DFT results

LDA gives a hafnium dopant on a zirconium site (site 2 of 2) in Zr₄GaC₂P (P-6m2) (with 25% hafnium) a density of states within about 0.4 eV of the Fermi level of 0.408 states/eV per atom. r2SCAN+SOC gives a neutral Bi-on-Au antisite (site 2 of 2) in Au4In10Bi (P-1) (30-atom cell) a density of states within about 0.4 eV of the Fermi level of 0.351 states/eV per atom. r2SCAN+rVV10 predicts that the Sc₂Ni₂Si(1 0 0) surface (Immm) (3.9-Å-thick slab) has a density of states within about 0.2 eV of the Fermi level of 0.854 states/eV per atom. r²SCAN gives a vanadium dopant on an aluminum site (site 1 of 3) in WAl₅ (P6₃22) (on 1 of 40 sublattice sites) a lattice constant a of 4.863 Å, a lattice constant c of 8.823 Å, a mean distance from the doped site to its 12 nearest neighbours of 2.767 Å and a change in volume per atom of -0.345 %. vdW-DF3-opt2 predicts that a neutral Te-on-Mo antisite (next to 2 S, 3 Se and 1 Te) in Mo4S2Se5Te (Pm) (24-atom cell, from the pure elements) (remark: doubtful: it includes the strain energy of another functional's geometry) has a formation energy of 5.2 eV. PBEsol gives Sr5Au2Ag (Fmmm) a density of states within about 0.4 eV of the Fermi level of 0.641 states/eV per atom. HSE06 predicts that a neutral Hf vacancy in HfFe2Ge (Fm-3m) (32-atom cell) (remark: doubtful: the moment doesn't fit the electron count, so bands are partly filled on this k-mesh) has a computed gap between filled and empty levels of 0.000 eV, a net spin moment of the cell of 31.75 μB and a largest spin moment on one atom of 2.875 μB. rev-vdW-DF2 predicts that the (0 1 0) face of Ni₂Si (dinickel silicide) (Pmmn) (7.5-Å-thick slab) has a work function of 5.2 eV. In experiments on Ni2Si (Pnma), the work function is 4.79 eV (polycrystal).